When VNbHf₂N₄ (P1̄) (ordering with P1̄ symmetry, 80% of pairs unlike) is calculated with PET-MAD-S 1.6 (machine-learned potential), the bulk modulus B_0 is 248 GPa.

We ran r²SCAN on Sn₄Ag₂Pt (C2/m) and found that its bulk modulus B_0 is 76 GPa.